DFT results

TM run on AuSiY (101̄0) surface (space group P6̄2m), film thickness 18.0 Å finished: WF = 2.99 eV
DFT-LDA run on α-SrSiO3 (space group C2/c) finished: calculated widest band gap in the vicinity of the Fermi level = 4.564 eV, calculated energy of the lowest unoccupied state relative to the highest occupied state = 4.564 eV
DFT-LDA run on NbNi₂Rh (001) surface (space group Pmmn), film thickness 4.6 Å finished: density of states within about 0.2 eV of the Fermi energy = 0.805 states/eV per atom
PBEsol+DMFT run on MoS₂Se₂V (space group P6̄m2), point defect Al_{Mo}, 1/4 substitution finished: largest persistent d-electron local moment in the paramagnet = 0.621 μB, max. instantaneous d moment = 1.860 μB